| Compound | Case | Theory | Remark | Result |
|---|---|---|---|---|
| monolayer WSe2 | one impact of a neutral 25 eV Ar atom, normal impact on a slab at 0 K, aimed 0.1 Å off center in the widest gap between top atoms, with top Se atoms 1.81 and 1.94 Å off the incident axis, signed depth from the topmost host atom, negative outward | r2SCAN molecular dynamics | one trajectory, not a mean | depth coordinate of the projectile at time 38.2 fs -0.10 Å; depth coordinate of the projectile at time 81.4 fs 0.38 Å; depth coordinate of the projectile at time 114.5 fs -0.30 Å; depth coordinate of the projectile at time 135.7 fs -0.96 Å; depth coordinate of the projectile at time 165.3 fs -2.28 Å; depth coordinate of the projectile at time 178.7 fs -2.93 Å |
| HCl-dosed α-quartz SiO2(0001) (9.7 geminal silanols nm⁻², 2.8 HCl nm⁻²) | one impact of a neutral 50 eV Ar atom, incident along the normal, on a line that passes 1.88 Å from Cl 2.1 Å above the top and 0.48 Å from H 0.6 Å above the top, slab at 0 K, depths below the host's highest atom, negative above it | r2SCAN molecular dynamics | the slab is thin for this impact; one trajectory, not a mean | depth coordinate of the projectile at time 0.8 fs -5.31 Å; depth coordinate of the projectile at time 5 fs -4.66 Å; depth coordinate of the projectile at time 9.2 fs -4.01 Å; depth coordinate of the projectile at time 13.4 fs -3.37 Å; depth coordinate of the projectile at time 17.6 fs -2.73 Å; depth coordinate of the projectile at time 22 fs -2.10 Å |
| free h-BN monolayer in vacuum | one impact of a neutral 5 eV F atom, perpendicular incidence, target point 0.1 Å from the highest B, line 0.10 Å from the top B atom and 1.38 Å from the top N atom, substrate at 0 K, depth zero at the host's highest atom and negative above it | r2SCAN molecular dynamics | one trajectory, not a mean | depth coordinate of the projectile at time 1.2 fs -3.06 Å; depth coordinate of the projectile at time 9.7 fs -2.43 Å; depth coordinate of the projectile at time 18 fs -1.80 Å; depth coordinate of the projectile at time 26.5 fs -1.26 Å; depth coordinate of the projectile at time 32.4 fs -1.28 Å; depth coordinate of the projectile at time 54.7 fs -1.81 Å |
| clean (110)-oriented tungsten surface | one impact of a neutral 50 eV Ar atom, projectile launched 55° from the normal, aimed to miss one top-layer tungsten atom by 1.28 Å and another by 1.59 Å, 0 K substrate, depths taken from the highest host atom, negative above it | r2SCAN molecular dynamics | one trajectory, not a mean | depth coordinate of the projectile at time 0.8 fs -4.23 Å; depth coordinate of the projectile at time 5 fs -3.86 Å; depth coordinate of the projectile at time 9.2 fs -3.49 Å; depth coordinate of the projectile at time 13.4 fs -3.11 Å; depth coordinate of the projectile at time 17.6 fs -2.74 Å; depth coordinate of the projectile at time 21.8 fs -2.37 Å |
| m-HfO2(-111) fluorinated to 18.3 F atoms/nm² | one impact of a neutral 50 eV Ar atom, incident along the surface normal, aim point 0.1 Å from the topmost Hf, trajectory 0.54 Å from F (1.8 Å above the top) and 0.10 Å from a top Hf, T = 0 K, depth measured down from the topmost host atom (negative above) | r2SCAN molecular dynamics | one trajectory, not a mean | depth coordinate of the projectile at time 0.8 fs -4.95 Å; depth coordinate of the projectile at time 5 fs -4.30 Å; depth coordinate of the projectile at time 9.2 fs -3.65 Å; depth coordinate of the projectile at time 13.7 fs -3.01 Å; depth coordinate of the projectile at time 16.8 fs -2.64 Å; depth coordinate of the projectile at time 20.1 fs -2.35 Å |
| clean (0001)-oriented ruthenium surface | one impact of a neutral 75 eV Ar atom, arriving at 90° to the surface plane, directed at a point 0.1 Å from the highest ruthenium atom, line of approach 0.10 Å from top Ru and 1.48 Å from Ru 2.0 Å down from the top, target at 0 K, depths beneath the host's outermost atom, negative toward the vacuum | r2SCAN molecular dynamics | one trajectory, not a mean | depth coordinate of the projectile at time 0.7 fs -4.12 Å; depth coordinate of the projectile at time 4.1 fs -3.47 Å; depth coordinate of the projectile at time 7.5 fs -2.82 Å; depth coordinate of the projectile at time 10.9 fs -2.17 Å; depth coordinate of the projectile at time 14.5 fs -1.53 Å; depth coordinate of the projectile at time 17.8 fs -1.11 Å |
| (100)-oriented Ge slab with a 2×1 reconstruction and every dimer atom singly terminated by Cl | one impact of a neutral 25 eV Ar atom, 0° incidence, targeted 0.1 Å from the highest atom, which is Cl, passing 0.10 Å from Cl 2.0 Å over the top and 0.69 Å from Ge level with the top, 0 K slab, z positive into the surface from the host's highest atom | r2SCAN molecular dynamics | one trajectory, not a mean | depth coordinate of the projectile at time 70.6 fs -3.78 Å; depth coordinate of the projectile at time 99.7 fs -4.31 Å; depth coordinate of the projectile at time 129.7 fs -4.86 Å |
| rearranged form of bare β-Si3N4(0001) | one impact of a neutral 50 eV Ar atom, incident at 55° from the normal, on a line that passes 0.82 Å from N 0.5 Å below the top and 1.53 Å from Si 1.9 Å below the top, slab at 0 K, depths below the host's highest atom, negative above it | r2SCAN molecular dynamics | one trajectory, not a mean | depth coordinate of the projectile at time 25.9 fs -0.54 Å; depth coordinate of the projectile at time 30.2 fs -0.19 Å; depth coordinate of the projectile at time 42.1 fs 0.46 Å; depth coordinate of the projectile at time 43.4 fs 0.49 Å; depth coordinate of the projectile at time 56.7 fs 0.26 Å; depth coordinate of the projectile at time 87.2 fs -1.01 Å |
| monolayer of MoS2 | one impact of a neutral 50 eV Ar atom, incident at 75° from the normal, on a line that passes 1.74 Å from S at the top and 1.81 Å from S at the top, slab at 0 K, depths below the host's highest atom, negative above it | r2SCAN molecular dynamics | one trajectory, not a mean | depth coordinate of the projectile at time 26 fs -2.50 Å; depth coordinate of the projectile at time 30.2 fs -2.34 Å; depth coordinate of the projectile at time 44.6 fs -1.91 Å; depth coordinate of the projectile at time 51.6 fs -1.85 Å; depth coordinate of the projectile at time 77.8 fs -2.10 Å; depth coordinate of the projectile at time 99.6 fs -2.83 Å |
| clean MgO(100) surface | one impact of a neutral 5 eV H atom, perpendicular impact aimed 1.09 Å off a top O and 1.11 Å off a top Mg, slab held at 0 K, depths counted downward from the highest host atom, negative above it | r2SCAN molecular dynamics | one trajectory, not a mean | depth coordinate of the projectile at time 11.9 fs -0.08 Å; depth coordinate of the projectile at time 15.4 fs 0.20 Å; depth coordinate of the projectile at time 55.2 fs 1.62 Å; depth coordinate of the projectile at time 106.2 fs 1.16 Å; depth coordinate of the projectile at time 156.6 fs 1.13 Å; depth coordinate of the projectile at time 217.4 fs 1.24 Å |
| mixed H/F-terminated Si(111) obtained by exchanging 5.2 H per nm² for F on the fully H-capped top Si atoms | one impact of a neutral 25 eV Ar atom, incident along the surface normal, aim point 0.1 Å from the topmost Si, trajectory 0.10 Å from H (1.5 Å above the top) and 0.10 Å from a top Si, T = 0 K, depth measured down from the topmost host atom (negative above) | r2SCAN molecular dynamics | one trajectory, not a mean | depth coordinate of the projectile at time 1.2 fs -4.42 Å; depth coordinate of the projectile at time 7.1 fs -3.78 Å; depth coordinate of the projectile at time 13 fs -3.13 Å; depth coordinate of the projectile at time 19 fs -2.51 Å; depth coordinate of the projectile at time 22.2 fs -2.21 Å; depth coordinate of the projectile at time 26.6 fs -1.87 Å |